Simulation summary

Formula  Case  Theory  Remark  Result
amorphous InGaZnO4 with a low mass density of 5.53 g cm⁻³  O atom (bonded to 2 In and 1 Ga; 3.86 Å from the defect) at an O vacancy holding one H (charge -1; as H on metal; the missing O was bonded to 2 In and 1 Ga; nearest metals In at 1.9 Å, Ga at 1.9 Å, In at 2.1 Å, Zn at 3.9 Å and Zn at 3.9 Å)  DFT-r2SCAN  such values missed their lab check; a learned potential made the glass; metals trap two of the electrons, and in HSE06 such forms are almost never as stable as charge +1  nuclear quadrupole coupling constant C_Q of ¹⁷O 5.20 MHz; electric field gradient asymmetry parameter 0.29
amorphous InZnO_x (In/Zn = 1/5)  O atom (bonded to 1 In and 3 Zn; 3.00 Å from the defect) at an O vacancy holding one H (charge +1; as H on metal; the missing O was bonded to 3 In; nearest metals In at 2.1 Å, In at 2.2 Å, In at 2.9 Å, In at 3.5 Å and Zn at 3.6 Å)  HSE06 on r²SCAN geometries  such values missed their lab check; a learned potential made the glass  nuclear quadrupole coupling constant C_Q of ¹⁷O 1.72 MHz
amorphous multicomponent oxide with In, Ga and Zn cations in a mole ratio of 2:1:1  O atom (bonded to 3 In and 1 Zn; 3.78 Å from the defect) at interstitial H (charge +1; as a hydroxyl; nearest metals Ga at 2.4 Å, In at 2.5 Å, Zn at 2.6 Å, In at 2.6 Å and Zn at 3.0 Å)  DFT-r2SCAN  such values missed their lab check; a learned potential made the glass  nuclear quadrupole coupling constant C_Q of ¹⁷O 2.27 MHz; electric field gradient asymmetry parameter 0.77
amorphous In-Ga-Zn oxide (In:Ga:Zn = 1:3:2)  O atom (bonded to 2 Ga and 1 Zn; 2.81 Å from the defect) at an O vacancy holding one H (charge -1; as H on metal; the missing O was bonded to 2 Ga and 1 Zn; nearest metals Zn at 1.2 Å, Ga at 1.8 Å, Ga at 2.2 Å, Zn at 3.1 Å and Zn at 3.6 Å)  DFT-r2SCAN  such values missed their lab check; a learned potential made the glass; metals trap two of the electrons, and in HSE06 such forms are almost never as stable as charge +1; includes a lasting rearrangement of the glass  nuclear quadrupole coupling constant C_Q of ¹⁷O 5.95 MHz; electric field gradient asymmetry parameter 0.55